Simulation summary

We ran r2SCAN meta-GGA on an O atom (bonded to 1 Ga and 3 Zn; 3.98 Å from the defect) at an O vacancy holding one H (charge +1; as H on metal; the missing O was bonded to 1 In, 1 Ga and 1 Zn; nearest metals Zn at 1.9 Å, In at 2.2 Å, In at 3.0 Å, Zn at 3.1 Å and Zn at 3.1 Å) in amorphous In-Ga-Zn oxide (In:Ga:Zn = 2:1:3) (remark: not checked against measurements; a learned potential made the glass; includes a lasting rearrangement of the glass; without the cell's charged background, about 0.2 eV higher per unit of positive charge; with the core hole its sign may differ) and found that its O 1s binding energy shift in the initial-state approximation, relative to the O mean in the pristine film is -0.50 eV and its initial-state O 1s core-level shift (CLS) from the same atom's binding energy in the pristine structure is -0.19 eV.